DFT results

Calculations on magnetite (triiron tetraoxide) with rVV10 yield a spin moment of Fe of 3.37 μB. When it is measured, the ordered moment is 3.6 μB (single crystal, for Fe, 298 K, B (octahedral) site, possibly 1.2% Ti, room temperature uncertain).